Within SevenNet-0+D3(BJ) (machine-learned potential), orthorhombic zinc tin nitride (Pna21) is found to have an energy per atom referenced to the R3m structure of -87.27 meV/atom.

cubic tungsten dioxide (WO2) (Fm-3m) was studied in TM (remark: doubtful: it includes the strain energy of another functional's geometry), where its energy per atom referenced to the R3m structure equals 514.0 meV/atom.

Within GFN1-xTB (tight binding), indium nitride (InN) is found to have an energy per atom referenced to the R3m structure of 5.81 meV/atom.

Within DFT-HSE06, SrNiPdSi (P-6m2) (remark: doubtful: it includes the strain energy of another functional's geometry) is found to have an energy per atom referenced to the R3m structure of -2.33 meV/atom.

rhombohedral SrBi2S4 (R-3m) was studied in rev-vdW-DF2, where its energy per atom referenced to the R3m structure equals -171.1 meV/atom.

monoclinic HgSbAs (C2/m) was studied in SevenNet-0 (machine-learned potential) (remark: doubtful: it includes the strain energy of another functional's geometry), where its energy per atom referenced to the R3m structure equals 27.58 meV/atom.

Within DFT-r2SCAN, 6H-SiC (P63mc) (started as P63mc (form 1)) is found to have an energy per atom referenced to the R3m structure of -0.31 meV/atom.

rhombohedral FeCu2Al4 (R-3m) was studied in MACE-MPA-0 (machine-learned potential), where its energy per atom referenced to the R3m structure equals -36.00 meV/atom.

hexagonal boron monoselenide (BSe) (P63/mmc) was studied in LAK (remark: doubtful: it includes the strain energy of another functional's geometry), where its energy per atom referenced to the R3m structure equals 1468 meV/atom.